| compound | symmetry | case | functional | remark | surface energy σ [J/m²] |
|---|---|---|---|---|---|
| TiW4 | I4/m | (110) surface, 14.9 Å thin film | r2SCAN+rVV10 | - | 4.37 |
| Zn7Al | I4/mmm | (100) surface, 3.9 Å thin film | HSE06 | doubtful: it includes the strain energy of another functional's geometry | 0.92 |